Simulation summary

DD-r²SCAN run on zinc-blende SiGe (F-43m), interstitial H next to interstitial O, an ordered alloy, net spin 0 μB at charge +1 and 1 μB at charge 0, in a metastable form at charge 0 (remark: one charge is never the lowest (negative U); depends on the cell's size; such values missed their lab check) finished: relaxation energy in charge state +1, from the equilibrium geometry of charge state 0 = 0.04 eV, S (q = +1, from the q = 0 geometry) = 2.0, 1D effective phonon energy ħΩ, charge +1, +1/0 CCD = 18 meV, relaxation energy in charge state 0, from the equilibrium geometry of charge state +1 = 0.02 eV, S (q = 0, from the q = +1 geometry) = 1.5, 1D effective phonon energy ħΩ, charge 0, +1/0 CCD = 12 meV
r²SCAN+rVV10 run on rutile TiO2 with 4 Mg for Ti and 8 Sb for Ti in 12 formula units, lowest arrangement found, stress-free, space group P42/mnm, the ideal rutile cell's axes a ≤ b (remark: this method missed its lab check; undoped rutile TiO2 comes out much too soft) finished: wavenumber of the soft transverse optical phonon polarised along a = 272 cm-1, frequency of the soft mode polarized along b = 272 cm-1, soft-mode frequency ωs in the c direction = 492 cm-1, fraction of the a-axis ionic permittivity due to the soft mode = 0.18, soft-mode fraction of the ionic dielectric tensor component ε_ion,bb = 0.18, fractional soft-mode contribution to ε_ion along c = 0.94
ωB97M-V//ωB97X-D3(BJ) run on gas-phase ion-pair formation e⁻ + MnCp(CO)2(PH3) → MnCp(CO)(PH3)⁻ + CO⁺ + e⁻ (remark: not checked against measurements; the double hybrid and the other functionals disagree) finished: thermodynamic energy threshold E_thr at 0 K = 15.43 eV
r2SCAN run on wurtzite Al₀.₆₇Sc₀.₃₃N co-doped with 2.08% C and 2.08% O on the anion sublattice, stress-free, one Al₃₂Sc₁₆CN₄₆O SQS, most favourable unconstrained ferroelectric reversal path identified in a cell of 48 f.u. (remark: not checked against measurements) finished: ferroelectric switching barrier = 63.7 meV per formula unit
r²SCAN with half a core hole run on indium gallium oxide (amorphous, 1 In per 2 Ga), O atom (neighbours Ga at 1.83 Å (which has 4 O), In at 2.10 Å (5 O), In at 2.26 Å (5 O)), no defects, quench #4, broadening = 1 eV, energy calibrated to expt. ZnO peak (remark: such values missed their lab check; a learned potential made the glass) finished: X-ray absorption onset E_onset at the O K edge (0.25 Mb criterion) = 532.23 eV, centroid energy of the O K-edge absorption spectrum between 528 and 548 eV = 538.25 eV, photon energy of the 1st of 3 absorption maxima at the oxygen K edge = 534.0 eV, position of the 2nd of 3 oxygen K-edge absorption peaks = 536.0 eV, O K-edge absorption peak energy (3rd of 3 peaks) = 544.3 eV
LAK on r²SCAN geometries run on a-InGaZnO (In:Ga:Zn = 3:1:1), O atom (bonded to 1 In, 1 Ga and 1 Zn; 3.82 Å from the defect) at interstitial H (charge +1; as a hydroxyl; nearest metals In at 2.3 Å, In at 2.6 Å, In at 2.7 Å, In at 2.9 Å and In at 3.3 Å) (remark: such values missed their lab check; a learned potential made the glass; includes a lasting rearrangement of the glass) finished: oxygen-17 quadrupolar coupling C_Q = 5.22 MHz
LDA run on tetragonal P42/nmc Hf₀.₇₅Zr₀.₂₅O₂ with Gd substituting 6.25% of the cation sites and charge-compensating vacancies on 1.56% of the O sites, unstressed, disorder represented by a single Hf₂₃Zr₇Gd₂O₆₃ quasirandom cell (remark: the same calculation in r2SCAN+rVV10 missed its lab check) finished: mean static dielectric constant at fixed strain = 40.4, smallest principal value of εr^S (static) = 25.5, intermediate principal component of the static permittivity tensor (clamped) = 41.8, greatest principal value of the static relative permittivity tensor at zero strain change = 53.9
HSE06 run on O vacancy with added NH near the interface of SiO2 on the polar faces of 4H-SiC (model 3), 0.8 Å into the a-SiO₂ from interface 1, (0001) Si face of 4H-SiC in contact with SiO₂ (remark: one site in one model; a metastable level; the passivant doesn't stay bonded at the defect; includes a wider rearrangement of the stack; its rebonding leaves an atom further out short of a bond; this method missed its lab check) finished: thermodynamic charge-state transition energy (+2/+1) measured from the valence band top of 4H-SiC = 0.13 eV
r²SCAN ΔSCF on r²SCAN+rVV10 geometries run on hydroxylated hexagonal La2O3(0001), with 10.0 OH per nm², surface O atom (bonded to H and 2 La; accepting an H bond from N; 0.1 Å above the adsorbate-free surface's top heavy atom) beside intact adsorbed aniline, coverage 0.83 per nm² (remark: its lab check passed, but had no case like this; one of several forms of this termination; the surface is metastable, as it has a lower form; a bond of the surface opens; a little less sure, as it converged slowly) finished: O 1s BE (vs. E_vac of the adsorbate-free surface, one-point calibration to experiment) = 534.54 eV
r²SCAN ΔSCF on r²SCAN+rVV10 geometries run on bare (111)-oriented platinum surface, surface Pt atom (bonded to H and 9 Pt, and to Si of the adsorbate; 0.1 Å above the adsorbate-free surface's top heavy atom; one of 2 alike) beside reacted SiH4 (split into SiH (on Pt) and 3 × H (on Pt)), adsorption density 0.94 nm⁻² (remark: its lab check passed, but had no case like this; other products may be lower) finished: Pt 4f7/2 binding energy (referenced to the Fermi level, calibrated to one measured line) = 71.61 eV, Pt 4f7/2 CLS relative to the substrate component = 0.55 eV, Pt 4f7/2 initial-state shift vs. the substrate line = 0.06 eV, final-state (screening) contribution to the Pt 4f7/2 binding energy shift from the substrate line = 0.49 eV
HSE06 ΔSCF on r²SCAN+rVV10 geometries run on fluorinated bixbyite Y2O3(111), with 3.1 bridging F per nm², O atom (in CHO2; bonded to C, and to 2 Y of the surface) of reacted HCOOH (split into CHO2 (on Y) and H (on O)), coverage 0.52 per nm² (remark: not checked against measurements; other products may be lower) finished: chemical shift ΔEb of the oxygen 1s binding energy relative to oxygen bonded to carbon in HCOOH vapour = -2.01 eV
ωB97M-V/SMD//B3LYP-D4 run on cleavage of the Si–O bond by aqueous H₂PO₄⁻ in the Si(OSiH₃)₂(OH)-OH cluster model of SiO₂, microsolvated by 3 extra waters, 1 mol/L etchant, associative route (remark: this method missed its lab check) finished: maximum Gibbs energy rise from the reactants or any minimum to a later transition state at 25 °C = 47.0 kJ/mol, log10 of the pseudo-first-order Eyring rate constant per bond in s⁻¹ at 25 °C and 1 mol/L etchant = 4.6, log k2 (Eyring, per bond, k2 in M⁻¹ s⁻¹, 25 °C, infinite dilution) = 4.6
RPBE//rev-vdW-DF2 run on the reaction AlCl* + H* → Al* + HCl* on Al-terminated Ni2Al3(10-11) (remark: probably too high; only an estimate, as no saddle converged) finished: barrier height from the separately adsorbed reactants = 2.28 eV
PBE0-D3(BJ)/SMD//B3LYP-D4 run on the aqueous cleavage of the Si-H bond of Si(OH)-H on an edge of a ten-atom cage cut from silicon and capped with H, as on a (100) face (a cluster model of silicon) by F⁻ with NH4⁺, 3 further explicit waters, etchant at 1 mol/L, its parts already together, associative path (remark: this method missed its lab check; the change with temperature is unreliable) finished: decadic logarithm of the Eyring–Polanyi rate per bond in s⁻¹ at 80 °C with the pre-formed etchant complex at 1 mol dm⁻³ = 1.3
rev-vdW-DF2 run on bare ZrN(100), ordered monolayer of the thiol C6H6S (R-SH → RS* + ½ H2, R = phenyl), 3.82 molecules per nm², 2 per cell finished: mean number of surface anchoring bonds = 2 per molecule, average length of the bonds between the molecule's sulfur and surface zirconium = 2.76 angstrom
PBEsol ΔSCF on HSE06 geometries run on Al₂O₃/Si(001) interface, Al atom (bonded to 5 O at 1.75 to 1.98 Å; 2.5 Å from the defect's centre; 2.0 Å into the amorphous Al2O3 from the interface) at an O vacancy with added 2 H (charge +2; 1.0 Å into the amorphous Al2O3 from the interface) in a stack (remark: atoms' shifts narrowly missed their lab check; one small model of the interface; includes a wider rearrangement of the stack; the passivant doesn't stay bonded at the defect; the frozen core made Al's shifts 12% off in test molecules) finished: ΔEB(Al 2p) referenced to the average line position inside the a-Al₂O₃ layer without the defect = 0.08 eV, aluminum 2p chemical shift excluding final-state screening, referred to the average photoemission line inside the amorphous Al₂O₃ film without the defect = 0.51 eV, core-hole screening part of the aluminum 2p XPS peak shift from the mean position inside the defect-free amorphous Al₂O₃ layer = -0.43 eV
r²SCAN+rVV10 run on a single Ti adatom on Ta(110) under 1.5% of biaxial compression (remark: functionals disagree on its spin) finished: nearest-neighbour distance to Ta at the saddle point for the most facile hop = 2.61 angstrom, saddle-point height over the outermost atom of the clean surface, lowest-energy hopping path = 2.08 angstrom, q_Bader(TS), lowest-barrier hop = 0.56 e, abs(ms) of the adatom from Hirshfeld partitioning, saddle point of the lowest-barrier hop = 1.69 μ_B
r²SCAN molecular dynamics run on Mo(110) covered by a half-monolayer O adlayer in threefold hollows, (2×1) periodicity, recoil ejection of Mo from the surface, Mo given 11.75 eV along the outward surface normal, 10 Mo-Mo and 2 Mo-O bonds to the rest of the surface, Δz = 1.12 Å below the highest atom, 1.12 nm² cell, 0 K, single run finished: E⊥(Mo) at t = 104.78 fs = 2.09 eV, E⊥(Mo) at t = 131.78 fs = 1.42 eV, E⊥(Mo) at t = 164.77 fs = 0.92 eV, E⊥(Mo) at t = 203.77 fs = 0.76 eV
r²SCAN+rVV10 run on clean (110) surface of InP, surface P atom (bonded to In, and to 3 O of the adsorbate; 0.5 Å above the adsorbate-free surface's top heavy atom) beside reacted RuO4 (split into O3Ru (on In and P) and O (on In and P)), adsorption density 0.68 nm⁻² (remark: other products may be lower) finished: bond distance R(P–In) = 2.56 angstrom, shortest P–O_ads bond distance = 1.52 angstrom, d_max(P–O_ads) = 1.62 angstrom
rev-vdW-DF2 run on the reaction Ni(Me-amd)2* → Ni(CH3NC(CH3)NCH2)(Me-amd)* + H* on Ni/Si-terminated NiSi(010) (axes b < a < c), Me-amd: N,N'-dimethylacetamidinate (remark: this method missed its lab check; the surface itself rearranges; the barrier may be too low, as DFT didn't follow the whole path) finished: forward activation barrier from the adsorbed reactant = 1.05 eV, saddle-point energy with respect to the gaseous reactant = -3.92 eV
r²SCAN molecular dynamics run on H/Si(100)-(2×1) (two H per dimer, one on each atom), one impact of a neutral 15 eV Ar atom, impinging along the normal, 0.1 Å off the middle of the widest gap between top atoms, lateral distances 1.91 Å to Si sitting 1.2 Å below the top and 0.15 Å to Si sitting 2.5 Å below the top, 0 K slab, depths referenced to the host's top atom (positive below, negative above) (remark: one trajectory, not a mean) finished: instantaneous depth of the bombarding particle 1.3 fs into the trajectory = -2.79 angstrom, instantaneous depth of the bombarding particle 8.9 fs into the trajectory = -2.14 angstrom, instantaneous depth of the bombarding particle 16.6 fs into the trajectory = -1.49 angstrom, instantaneous depth of the bombarding particle 24.3 fs into the trajectory = -0.84 angstrom, instantaneous depth of the bombarding particle 32.3 fs into the trajectory = -0.19 angstrom, instantaneous depth of the bombarding particle 41.5 fs into the trajectory = 0.44 angstrom
r2SCAN run on amorphous In-Ga-Zn oxide (In:Ga:Zn = 2:3:1), O atom (bonded to 2 Ga and 1 Zn; 3.88 Å from the defect) at interstitial H (charge -1; as a hydroxyl; nearest metals Ga at 2.3 Å, In at 2.7 Å, In at 2.8 Å, In at 3.1 Å and Ga at 3.2 Å) (remark: such values missed their lab check; a learned potential made the glass; it may ionize in a larger cell; metals trap two of the electrons, and in HSE06 such forms are almost never as stable as charge +1) finished: oxygen-17 quadrupolar coupling C_Q = 5.35 MHz, electric-field-gradient (EFG) asymmetry η = 0.51
RPBE//r²SCAN+rVV10 run on clean InN (10-10), reaction Al(CH3)3(g) → Al(CH3)2* + CH3* (dissociative adsorption; Al(CH3)2 goes to the N atom and CH3 to the In atom) at two top atoms that face each other across a trough (bare In and bare N), 1.61 nm² surface cell (remark: r2SCAN+rVV10 missed its lab check on barriers) finished: barrier height referenced to the adsorbed state = -0.05 eV, apparent barrier referenced to separated reactants = -1.13 eV, reverse activation barrier Ea(rev) = 0.06 eV, energetic span of the reaction path (largest rise from any state to a later one) = 0.00 eV
r²SCAN+rVV10 run on polar orthorhombic (Pca21) Hf₀.₇₅Zr₀.₂₅O₂ with Ca on 6.25% of the cation sites and compensating vacancies on 3.12% of the O sites, stress-free, single Hf₂₃Zr₇Ca₂O₆₂ special quasirandom structure, collective polarization reversal through the Pbcm intermediate with oxygen crossing the cation planes finished: V/N_cation at the transition state = 33.01 Å³, computed band gap Eg (at the transition state) = 3.85 eV